An O atom (neighbours Ga at 1.83 Å (which has 4 O), Ga at 1.92 Å (3 O), In at 2.18 Å (6 O); 3.03 Å from the defect) at an O vacancy holding one H (charge -1; as H on metal; the missing O was bonded to 2 Ga and 1 Zn; nearest metals Ga at 1.6 Å, Zn at 1.6 Å, Ga at 1.9 Å, Zn at 3.6 Å and Ga at 3.8 Å) in InGaZnO<sub>4</sub> (amorphous) was studied in r²SCAN (remark: not checked against measurements; a learned potential made the glass; metals trap two of the electrons, and in HSE06 such forms are almost never as stable as charge +1; includes a lasting rearrangement of the glass; without the cell's charged background, about 0.2 eV higher per unit of positive charge; with the core hole its sign may differ), where its initial-state O 1s core-level shift (CLS) from the mean O binding energy in the defect-free film equals -0.06 eV and its initial-state O 1s core-level shift (CLS) from the same atom's binding energy in the pristine structure equals -0.37 eV.